First-principles data

amorphous In-Ga oxide (In:Ga = 2:1), In atom (bonded to 6 O; to 5 O without the defect; 3.74 Å from the defect) at an O vacancy holding one H (charge -1; as H on metal; the missing O was bonded to 2 In and 2 Ga; nearest metals In at 1.6 Å, In at 2.0 Å, Ga at 2.2 Å, Ga at 3.0 Å and Ga at 3.3 Å) | HSE06 on r2SCAN geometries (remark: such values missed their lab check, which had only other elements; a learned potential made the glass; it may ionize in a larger cell; metals trap two of the electrons, and in HSE06 such forms are almost never as stable as charge +1; includes a lasting rearrangement of the glass) | ¹¹⁵In nuclear quadrupole coupling constant (C_Q): 163 MHz
clean Si(001)-2×1, reaction GeH3C4H9(g) → GeH2C4H9* + H* (dissociative adsorption) at neighbouring atoms of two dimers in one row (bare Si and bare Si), 2.36 nm² cell | HSE06-D3(BJ)//r2SCAN+rVV10 (remark: a state with two lone dangling bonds may have a lower, spin-polarized form; its k-points omit Γ, so the gap may be too wide) | calculated thin-slab band gap including surface states with the products adsorbed: 0.93 eV
α-cristobalite SiO2(101) with 4.9 single silanols per nm², O atom (in C3H9O5Si; bonded to C and Si; accepting an H bond from O; one of 2 alike) of the adsorbed product of the step O-SiMe(OMe)2* + O3 → O-Si(OMe)2(OOOMe)* (earlier: SiMe(OMe)3 binds at O-H and loses OMe as MeOH), coverage 0.61 per nm² | PBEsol ΔSCF on r2SCAN+rVV10 geometries (remark: not checked against measurements; the product may have lower forms) | core-level O 1s binding-energy shift (relative to O bonded to C and Si in gaseous SiMe(OMe)3): 0.64 eV
zirconium-doped GeO2 in the rutile (P42/mnm) structure (Zr on 2.08% of Ge sites, 7.5×10²⁰ Zr atoms per cm³), periodic array of neutral dopants, at the undoped r2SCAN lattice, no spin-orbit coupling | TASK on r2SCAN geometries (remark: the same calculation in HSE06 missed its lab check) | calculated change in E_g with doping (host-like valence edge to host-like conduction edge): 0.119 eV
adsorbate-free Ir (111) facet, C atom (in C5H7CuO2; bonded to O and 2 C; one of 2 alike) of the adsorbed product of the step Cu(acac)2 → Cu(acac)* + acac*, coverage 0.98 per nm² | r2SCAN on r2SCAN+rVV10 geometries (remark: the product may have lower forms) | Bader charge on C in the ground state: 0.70 e
•Ge≡Ge3 defect near the GeO2/Ge(110) interface, 0.8 Å into the Ge from interface 2, total charge 0, reaction: Ge• + H2 → Ge-H + H | HSE06 (remark: one path at one site in one model; not checked against measurements) | total-energy change from separated reactants to separated products: 1.50 eV
hexagonal GeO2, O-site N, net spin 1 μB at charge 0 and 0 μB at charge -1 | HISS (remark: such values missed their lab check) | PL band width W(0 K) for electron capture by the 0 state: 0.56 eV | spectral width of the emission at T = 0 K (h⁺ capture, initial q = -1): 0.56 eV
one H atom on free-standing graphene with a divacancy | rev-vdW-DF2 on r2SCAN+rVV10 geometries (remark: r2SCAN+rVV10 missed the one such barrier measured; only between two bound sites, not for getting free; leaving the opening costs more; partly strain, at r2SCAN+rVV10's lattice constant) | barrier to pass through the sheet from its deepest site: 0.05 eV
reaction AlCl* + H* → Al* + HCl* on Al/Cu-terminated η2-CuAl(001) (axes b < c < a) | rev-vdW-DF2 | TS Al···Cl distance (bond cleavage): 2.76 angstrom | r(Cl···H) of the newly forming bond in the transition structure: 1.43 angstrom | imaginary frequency of the transition state (magnitude, rigid slab): 199 cm^-1 | net Bader charge of the adsorbate at the transition state: 0.03 e | ZPE correction to the forward barrier: -0.05 eV
4H-SiC, Si-site Sc next to interstitial F, 4H polytype, charge -2, Cs symmetry | r2SCAN | average distance between the defect F atom and 2 neighboring Si atoms: 1.898 angstrom | net μ_spin: 0 Bohr magnetons
amorphous indium hafnium zinc oxide (In:Hf:Zn = 3:1:2 in atomic ratio) with interstitial hydrogen, mean over sites | HISS + transition-state theory with r2SCAN prefactors (remark: a learned potential made the glass; not checked against measurements; in r2SCAN it would probably ionise first at some sites) | log10(k/s⁻¹) for the lowest-barrier M–H → hydroxyl conversion at 100 °C, q = -1: -2.7 | log10(k/s⁻¹) for the lowest-barrier M–H → hydroxyl conversion at 250 °C, q = -1: 1.8 | log10(k/s⁻¹) for the lowest-barrier M–H → hydroxyl conversion at 400 °C, q = -1: 4.3
zinc-blende ZnTe, Zn-site Nb, with the pure elements as reservoirs | HSE06 (remark: a hybrid suits this metal reservoir poorly; not checked against measurements) | defect formation enthalpy with the Fermi energy at midgap: 2.27 eV | favoured charge state with the Fermi energy at the middle of the band gap: 1 e | defect formation energy at the valence band maximum (q = +1): 1.11 eV | defect formation energy at the valence band maximum (q = 0): 2.51 eV | defect formation energy at the valence band maximum (q = -2): 6.99 eV
ordered AlSb0.75As0.25 in P-43m, interstitial K, an ordered alloy | DD-RSH-CAM (remark: a lower state may be missing; this method missed its lab check) | highest stable charge state: 1 e | minimum stable charge q_min: 0.00 e
N dopant at the O site of amorphous Ga-Zn-O with cation ratio Ga:Zn = 5:1, mean over sites, Fermi level at the conduction band minimum, against ½N2 and ½O2 | DD-PBE0 (remark: a learned potential made the glass; not checked against measurements, and a related check on crystals missed; a single hole may be bound too weakly) | E_form, charge state 0: 4.66 eV
gallium zinc oxide (amorphous, 1 Ga per 5 Zn), Zn atom (bonded to 4 O; 3.74 Å from the defect) at an O vacancy (charge +2; the missing O was bonded to 4 Zn; nearest metals Zn at 2.1 Å, Zn at 2.4 Å, Zn at 2.5 Å, Zn at 2.5 Å and Zn at 3.0 Å) | r2SCAN (remark: such values missed their lab check; a learned potential made the glass) | ⁶⁷Zn quadrupolar coupling constant C_Q: 33.1 MHz | electric-field-gradient (EFG) asymmetry η: 0.48
additional H atom adsorbed on the Al-terminated (100) surface of RuAl carrying 13.6 preadsorbed H per nm², 1.61 nm² cell | RPBE//rev-vdW-DF2 (remark: the same calculation in rev-vdW-DF2 missed its lab check on clean surfaces) | reaction energy of formation from gaseous H2: -0.14 eV
[MoO2(C3H2O4)(C3H3O4)(OH)]2- (solvent: water), distorted octahedral, singlet, ligand bound by 3 carboxyl O, protonated at carboxyl O; ligand, in any protonation state: malonate | B3LYP-D4/C-PCM with no outer waters | shortest Mo–O(carboxyl) bond length: 2.053 angstrom | Mo–O(ligand carboxyl) bond length (max.): 2.316 angstrom | d_min(Mo=O): 1.708 angstrom | longest Mo=O bond length: 1.717 angstrom | Mo–O distance to the hydroxido ligand: 1.899 angstrom
Y/W co-substituted Pca2₁ Hf0.5Zr0.5O2 (Y on 6.25% of cation sites, W on 3.12% of cation sites), stress-free, one quasi-random Zr15Hf14Y2WO64 cell, single domain, axis 1 the long one and 3 along the polarization as counted from fluorite | PBEsol (remark: not checked against measurements) | elastic constant C11: 355 GPa | elastic constant C22: 373 GPa | elastic constant C33: 364 GPa | elastic constant C23: 125 GPa | elastic constant C13: 110 GPa | elastic constant C12: 140 GPa
bare Ge(001)-2×1, band of the rock of CH3 bonded to Si (mixed with the wag of SiH2 bonded to C and Ge; 2 modes per cell) at the reacting site after the step SiH3CH3(g) → SiH2CH3* + H* (at the two atoms of one dimer (bare Ge and bare Ge)), 2.6 nm² cell | PBEsol (remark: the product may have lower forms) | intensity-weighted ⟨ν̃_harm⟩: 818 cm^-1
Zn0.67Mg0.33O (wurtzite), Sc content 12.5% of cation sites, compensating cation vacancies 6.25% of cation sites, stress-free, one quasi-random Zn23Mg16Sc6O48 cell | r2SCAN (remark: not checked against measurements; functionals disagree widely) | k_t²: 32.0 %
indium zinc oxide (amorphous, 1 In per 5 Zn), O atom (bonded to 1 In and 3 Zn at 1.93 to 2.18 Å), defect-free, quenched sample 3 | LAK on r2SCAN geometries (remark: such values missed their lab check; a learned potential made the glass) | nuclear quadrupole coupling constant C_Q of ¹⁷O: -4.46 MHz
w-BeO:Zn with Zn at 16.7% of cation sites, stress-free, one quasi-random Be40Zn8O48 cell, uniform polarization reversal through the layered hexagonal structure | r2SCAN+rVV10 | P_sp (half the switching charge along c): 115.7 μC/cm² | mean anion displacement relative to the cations: 1.099 angstrom | effective anion charge averaged over the switching path: -1.98 e
m-HfO2, O-site C next to Hf-site Si, on the O site with 4 Hf neighbours at a mean 2.20 Å, net spin 0 μB at charge 0 and 1 μB at charge -1 | DD-r2SCAN (remark: it has rearranged away from the named sites; one charge is never the lowest (negative U)) | (1−/0) thermodynamic transition level above the valence band edge: 3.63 eV | (1−/0) thermodynamic transition level below the conduction band edge: 2.95 eV
gaseous Ga(OH)3, name: trihydroxogallium | binary-encounter-Bethe (BEB) theory on G0W0 levels//ωB97X-D3(BJ) (remark: not checked against measurements) | total cross section for ionization by electron impact at 12 eV: 0.00869 Å² | total cross section for ionization by electron impact at 15 eV: 0.749 Å² | total cross section for ionization by electron impact at 20 eV: 2.39 Å² | total cross section for ionization by electron impact at 30 eV: 4.95 Å² | total cross section for ionization by electron impact at 50 eV: 7.62 Å² | total cross section for ionization by electron impact at 70 eV: 8.57 Å²
HfZrO4 in Pc, Ga on Hf's site next to Ti on Hf's site, polar orthorhombic phase, Hf and Zr in alternate (001) planes, charge 0, spin 1/2, about C1 symmetry, nucleus: Zr with 7 O at 2.03 to 2.25 Å, 2.18 Å from the atom with the most spin | r2SCAN on HSE06 geometries (remark: hardly checked against measurements for such a metal; a lower, rearranged state exists; the isotropic part is numerically unsure by about 3 MHz; the isotropic part lacks core polarization; in a test radical the isotropic part was over 25% off the all-electron value) | ⁹¹Zr isotropic hyperfine coupling constant: 4.87 MHz
zinc-blende GeSi in F-43m, Rh on Si's site, ordered model, neutral, 1 unpaired electron, 1e20 defects/cm³, 300 K, relaxation-time approximation | r2SCAN + T-matrix and Boltzmann transport (remark: this method missed its lab check; leaves out scattering by the defect's spin or reorientation; rough, as its electronic state depends on the k-points; the real, disordered material conducts heat much less well) | phonon frequency f_50 at 50% of the accumulated κ_ph: 2.9 THz | phonon MFP at 50% thermal conductivity accumulation: 76 nm
zinc-blende BN, B-site Ni, net spin 2 μB at charge +1 and 3 μB at charge 0 | HSE06 + one-dimensional multiphonon theory (remark: the carrier changes its orbital on the way; from an extrapolated curve; such values missed their lab check badly, and real capture can be far faster) | direct nonradiative multiphonon hole capture cross section at T = 300 K, initial charge state 0: 9.8e-15 cm² | direct nonradiative multiphonon hole capture cross section at T = 150 K, initial charge state 0: 1.4e-14 cm² | direct nonradiative multiphonon hole capture cross section at T = 450 K, initial charge state 0: 7.6e-15 cm² | hole trapping coefficient at 300 K via direct multiphonon emission, trap charge state 0 prior to capture: 1.1e-07 cm³/s | E_a(σ_p) near 300 K, q = 0 before capture: -0.02 eV
WN in Pm-3m, B bound to the N vacancy, B next to 6 W | r2SCAN | B LVM energy (lowest of 3 modes, fixed host): 90 meV | B vibrational energy ħω (middle of three modes, frozen host lattice): 97 meV | highest vibrational mode energy ħω of B (host atoms fixed): 97 meV
Ti2N in P42/mnm, interstitial He, under 1 bar of He, if no compound forms | r2SCAN (remark: not checked against measurements) | base-10 logarithm of the solid solubility of helium at 100 °C in atoms per matrix atom: -48.5 | base-10 logarithm of the solid solubility of helium at 400 °C in atoms per matrix atom: -29.4 | base-10 logarithm of the solid solubility of helium at 800 °C in atoms per matrix atom: -20.5
indium zinc oxide (amorphous, 1 In per 1 Zn), O atom (bonded to 2 In and 2 Zn at 1.98 to 2.27 Å), defect-free, quenched sample 6 | LAK on r2SCAN geometries (remark: such values missed their lab check; a learned potential made the glass) | nuclear quadrupole coupling constant C_Q of ¹⁷O: -1.78 MHz
SiH3Cl adsorbed on Co/Si-terminated CoSi(100) precovered with 1.9 (Cp) per nm², 1.56 nm² cell | rev-vdW-DF2 (remark: this method missed its lab check on clean surfaces; it may split as it lands) | E_ads (negative if bound): -1.69 eV
ordered inverse spinel Zn2SnO4 in P4122, Sn-site Ir | r2SCAN | nearest-neighbor Ir-O distance (charge state -1): 2.07 angstrom | off-center distance of the Ir dopant, charge state -1: 0.07 angstrom